{"formula": "clean (10-10) facet of AlN", "case": "ordered monolayer of the thiol C2H6S (R-SH → RS* + H*, R = ethyl, H* on a surface anion), 4.32 molecules per nm², 2 per cell", "xc": "r²SCAN+rVV10 on rev-vdW-DF2 geometries", "remark": "not checked against measurements", "energy change per molecule on reaction of the gas with the uncoated surface (negative if energy is released) [eV]": -3.24}
{"formula": "bare TiO2(110) in the rutile structure", "case": "ordered monolayer of the carboxylic acid C12H24O2 (R-COOH → RCOO* + H*, R = undecyl, H* on a surface anion), 3.49 molecules per nm², 2 per cell", "xc": "rev-vdW-DF2", "remark": "not checked against measurements; sensitive to the slab's thickness", "energy change per molecule on reaction of the gas with the uncoated surface (negative if energy is released) [eV]": -2.42, "areal reaction energy ΔE/A (uncoated surface and gas as reference, ΔE < 0 favorable) [eV/nm²]": -8.4}
{"formula": "clean (110) facet of RuAl", "case": "ordered monolayer of the carboxylic acid C13H26O2 (R-COOH → RCOO* + ½ H2, R = dodecyl), 3.19 molecules per nm², 2 per cell", "xc": "BEEF-vdW on rev-vdW-DF2 geometries", "remark": "not checked against measurements; r2SCAN+rVV10's magnetism here may be an artefact", "energy change per molecule on reaction of the gas with the uncoated surface (negative if energy is released) [eV]": -1.80, "work function of the surface without the monolayer [eV]": 4.91}